DFT results

Calculations on Ru at the Ir position (Ru_Ir) in La2MnIr3 [R-3m, #166] (substituted fraction x = 1/12) with HSEsol yield a density of states within about 0.4 eV of the Fermi energy of 0.494 states/eV per atom, a degree of spin polarisation around EF of 3.82 %, a net spin magnetization integrated over the cell of 15.45 μB and a highest spin moment of any atom of 4.122 μB. Calculations on vanadium at the Al position (6-fold site) in delta-Pd2Al3 (substituted fraction x = 1/18) with HSEsol yield a density of states within about 0.4 eV of the Fermi energy of 0.225 states/eV per atom, a degree of spin polarisation around EF of 5.59 % and a highest spin moment of any atom of 2.233 μB. With HSE06, we obtain for Ga at the Si position (Ga_Si) in FeCoSi [Pnma, #62] (12.5% Ga doping) a density of states within about 0.4 eV of the Fermi energy of 0.211 states/eV per atom, a degree of spin polarisation around EF of -3.86 %, a net spin magnetization integrated over the cell of 33 μB and a highest spin moment of any atom of 3.096 μB. With BEEF-vdW, we obtain for a neutral Zn monovacancy (V_Zn) in Y3Zn2Ga [P-3m1, #164] (periodic cell with 36 atoms) a density of states within about 0.4 eV of the Fermi energy of 0.831 states/eV per atom. With LDA, we obtain for Rb2TcCl6 [Fm-3m, #225] a density of states within about 0.4 eV of the Fermi energy of 0.855 states/eV per atom. Calculations on a neutral Sc antisite on the Mg site (Sc_Mg) in MgSc2Ru4Al [P4/mmm, #123] (periodic cell with 32 atoms) with r2SCAN+D3(BJ)-ATM yield a density of states within about 0.4 eV of the Fermi energy of 0.886 states/eV per atom. With PBEsol, we obtain for Ru at the Fe position (Ru_Fe) (next to 4 B, 5 Co, 3 Fe and 3 Ni) in Fe3Co4NiB4 [Cm, #8] (substituted fraction x = 1/9) a density of states within about 0.4 eV of the Fermi energy of 0.908 states/eV per atom, a degree of spin polarisation around EF of -39.59 %, a net spin magnetization integrated over the cell of 27.71 μB and a highest spin moment of any atom of 2.013 μB. With HSEsol, we obtain for Cu substituting for Al (site 2 of 2) in Al4Zr2C5 [C2/m] (1 in 12) a density of states within about 0.4 eV of the Fermi energy of 0.216 states/eV per atom. With PBEsol, we obtain for Au substituting for Cu (site 1 of 2) in Co11Cu3 [P-6m2] (11.1% Au) a density of states within about 0.4 eV of the Fermi energy of 0.965 states/eV per atom, a degree of spin polarisation around EF of -49.23 %, a net spin magnetization integrated over the cell of 51.54 μB and a highest spin moment of any atom of 1.630 μB. Calculations on Ga at the Au position (Ga_Au) in NiAs-type AuSn (6.25% Ga doping) with PBEsol yield a density of states within about 0.4 eV of the Fermi energy of 0.365 states/eV per atom. With optB88-vdW, we obtain for Pd5Au2Cu [Pbam] a density of states within about 0.4 eV of the Fermi energy of 1.049 states/eV per atom. Calculations on a neutral Ga-on-Ru antisite in RuPdGa2 [Fm-3m] (32-atom cell) with r2SCAN+SOC yield a density of states within about 0.4 eV of the Fermi energy of 0.433 states/eV per atom. Calculations on In substituting for Al in CaMgPt2Al2 [P-3m1] (1 in 12) with BEEF-vdW yield a density of states within about 0.4 eV of the Fermi energy of 0.378 states/eV per atom. Calculations on W at the Zr position (W_Zr) in ZrIr2Pd [P4/mmm, #123] (substituted fraction x = 1/8) with HSE06 yield a density of states within about 0.4 eV of the Fermi energy of 0.493 states/eV per atom. Calculations on a neutral La-on-Sr antisite in SrLaSi3 [Cmcm] (30-atom cell) with HSE06 yield a density of states within about 0.4 eV of the Fermi energy of 0.453 states/eV per atom. Calculations on Sr2Pd4P3 [I-4m2, #119] with WC yield a density of states within about 0.4 eV of the Fermi energy of 0.444 states/eV per atom. With PBEsol, we obtain for a neutral Sc vacancy in ScHfMo4 [F-43m] (24-atom cell) a density of states within about 0.4 eV of the Fermi energy of 0.953 states/eV per atom. With OFR2, we obtain for Pt at the Cu position (Pt_Cu) in B2 PdCu [Pm-3m, #221] (12.5% Pt doping) a density of states within about 0.4 eV of the Fermi energy of 0.812 states/eV per atom. With PBEsol, we obtain for a neutral Co-on-W antisite in WRh2Co [Ama2] (32-atom cell) a density of states within about 0.4 eV of the Fermi energy of 0.830 states/eV per atom, a degree of spin polarisation around EF of -4.61 % and a highest spin moment of any atom of 2.006 μB. Calculations on Be at the Ge position (Be_Ge) in L12 Fe3Ge (substituted fraction x = 1/8) with HSE12 yield a density of states within about 0.4 eV of the Fermi energy of 0.321 states/eV per atom, a degree of spin polarisation around EF of -39.68 %, a net spin magnetization integrated over the cell of 70.31 μB and a highest spin moment of any atom of 3.158 μB. With r2SCAN+SOC, we obtain for LuB2C [Pbam, #55] a density of states within about 0.4 eV of the Fermi energy of 0.170 states/eV per atom. Calculations on Se substituting for O in Zr3O [R-3c] (1 in 8) with HSE06 yield a density of states within about 0.4 eV of the Fermi energy of 0.399 states/eV per atom. Calculations on CaAu7 [Fm-3m, #225] with HSE06 yield a density of states within about 0.4 eV of the Fermi energy of 0.291 states/eV per atom. Calculations on Pt at the Ir position (Pt_Ir) (site 2 of 3) in La2Ir4NiGe3 [P-4m2, #115] (substituted fraction x = 1/12) with r2SCAN+SOC yield a density of states within about 0.4 eV of the Fermi energy of 0.625 states/eV per atom.